NbPd8, thin (100)-oriented layer, approx. thickness: 8 Å, orientation: {110} (parent cubic basis), substitution: Pt for outermost Pd
functional: rMS-RPBEl
work function: 5.24 eV

TiRh2Al (I4/mmm)
functional: DFT (PBEsol)
mean density of states in a window of roughly ±0.4 eV centred on E_F: 0.417 states/eV per atom

Ag2CuPSe4 (I-4), Ge_P, substituted fraction x = 1/5
functional: hybrid DFT (HSE06)
remark: doubtful: the k-mesh, or the interpolation on it, may be too coarse
computed widest gap in the density of states around E_F: 1.151 eV

CdPbSn2Be2Se6 (Pm)
functional: PET-OMat-S (machine-learned potential)
formation energy per atom: -0.49 eV atom⁻¹

Pb3SnSSe3 (Amm2), S_Sn^{0}, 32-atom supercell, referenced to the pure elements
functional: hybrid DFT (HSE06)
remark: doubtful: it includes the strain energy of another functional's geometry
ΔE_f: 2.10 eV

SrAgO2 (P4/mmm)
functional: DFT (PBEsol)
remark: doubtful: it relaxed to a cell whose proportions differ from the given one's by over 8%
volume per atom: 14.5 Å3/atom

RbGaSbH (P3m1), Rb_i^{0}, 36 atoms per supercell
functional: DFT (PBEsol)
computed widest gap in the density of states around E_F: 0.727 eV
computed E_gap (HOMO-LUMO): 0.000 eV

PuI3 (Cmcm), Vac_Pu^{0}, 24 atoms per supercell
functional: BEEF-vdW
net spin magnetisation per cell: 22.12 μ_B
largest local magnetic moment (spin contribution): 5.106 μ_B

double perovskite La2NiPtO6, (010) face, 11.3-Å-thick slab
functional: r2SCAN+rVV10
EA: 5.16 eV

Mo3CoNi2Si3 (Imm2), (100) face, 3.7-Å-thick slab
functional: HSE12
mean density of states in a window of roughly ±0.2 eV centred on E_F: 0.256 states/eV per atom

Pd4Te (P-421c)
functional: rVV10
remark: doubtful: it includes the strain energy of another functional's geometry
formation energy per atom: -0.09 eV atom⁻¹

Na4Li4HfSnO8 (P-1)
functional: vdW-DF-C09
remark: doubtful: it includes the strain energy of another functional's geometry
formation energy per atom: -2.19 eV atom⁻¹

Mg3Au2Zn (P4/mmm)
functional: DFT (PBEsol)
mean density of states in a window of roughly ±0.4 eV centred on E_F: 0.286 states/eV per atom

Y6NiBr10 (P-1)
functional: DFT (LDA)
remark: doubtful: it includes the strain energy of another functional's geometry
formation energy per atom: -1.89 eV atom⁻¹

RhPt9Ni2 (P4/mmm), Cu_Ni, substituted fraction x = 1/8
functional: DFT (r2SCAN)
lattice parameter a: 3.873 angstrom
lattice parameter c: 11.63 angstrom
average bond length at the dopant site (12 nearest neighbors): 2.736 angstrom
change in average atomic volume: 0.105 %

ScCoP (Pnma), (010) face, 9.3-Å-thick slab
functional: MACE-MPA-0 (machine-learned potential)
surface energy: 2.09 J/m2

MoNi14Ga (P4/mmm)
functional: DFT (r2SCAN)
mean density of states in a window of roughly ±0.4 eV centred on E_F: 0.998 states/eV per atom
spin polarization near the Fermi level: -56.89 %
largest local magnetic moment (spin contribution): 0.959 μ_B

ScMo5 (Cmmm), (100) face, 11.1-Å-thick slab
functional: hybrid DFT (HSE06)
mean density of states in a window of roughly ±0.2 eV centred on E_F: 0.585 states/eV per atom

TiSiC2 (P3m1), Ga_Si, substituted fraction x = 1/9
functional: DFT (r2SCAN)
lattice parameter a: 3.251 angstrom
lattice parameter c: 5.146 angstrom
average bond length at the dopant site (4 nearest neighbors): 2.066 angstrom
change in average atomic volume: 0.937 %

wurtzite CdTe (P63mc), Hg substituting for Cd, 1 in 18
functional: DFT (r2SCAN)
substitutional energy: 0.78 eV

K2UF6 (P-62m), Vac_F^{0} (5-fold site), 27 atoms per supercell
functional: DFT (r2SCAN)
net spin magnetisation per cell: 7 μ_B
largest local magnetic moment (spin contribution): 2.302 μ_B

Sn3Si3C4Ge2 (Cm), Vac_Sn^{0} (next to 4 C), 36-atom supercell, referenced to the pure elements
functional: DFT (PBEsol)
remark: doubtful: the cell isn't fully relaxed
ΔE_f: 2.19 eV

Rh3Co4 (R-3m)
functional: DFT (r2SCAN)
mean density of states in a window of roughly ±0.2 eV centred on E_F: 1.005 states/eV per atom
spin polarization near the Fermi level: -63.80 %
largest local magnetic moment (spin contribution): 2.156 μ_B

TaW4MoN6 (P3m1), As_N (site 2 of 6), substituted fraction x = 1/24
functional: DFT (r2SCAN)
mean density of states in a window of roughly ±0.4 eV centred on E_F: 0.528 states/eV per atom

Ba2ZrFeO6 (Fm-3m), La_Ba, substituted fraction x = 1/6
functional: hybrid DFT (HSE06)
remark: doubtful: the run may have ended in a false, metastable or unconverged electronic or spin state
net spin magnetisation per cell: 5 μ_B
largest local magnetic moment (spin contribution): 1.869 μ_B

SnGeTe2 (Fdd2), (100) face, 15.1-Å-thick slab
functional: HISS+SOC
computed E_g^dir: 0.620 eV

Sn3GeSSe7 (P3m1), Sb_Se (site 7 of 7), substituted fraction x = 1/28
functional: rVV10
remark: doubtful
substitutional energy: 0.54 eV

Ca2Mg4Zn (R-3m), (0001) face, 14.8-Å-thick slab
functional: DFT (LDA)
surface energy: 0.64 J/m2

GaAl2N2As (P1), Vac_As^{0} (site 1 of 2), 24 atoms per supercell
functional: DFT (r2SCAN)
mean density of states in a window of roughly ±0.4 eV centred on E_F: 0.117 states/eV per atom

HfPd9Sn2 (P4/mmm), Al_Sn, substituted fraction x = 1/4
functional: WC
mean density of states in a window of roughly ±0.4 eV centred on E_F: 0.347 states/eV per atom

TiHg, thin (101)-oriented layer, roughly 14 Å in thickness, outermost Hg sites occupied by Cd
functional: WC
magnetic moment per atom: 0.47 μB per atom

InGa2AlSb4 (P-4m2), neutral Ga vacancy, 32-atom cell
functional: hybrid DFT (HSE06)
computed widest gap in the density of states around E_F: 0.511 eV
computed E_gap (HOMO-LUMO): 0.000 eV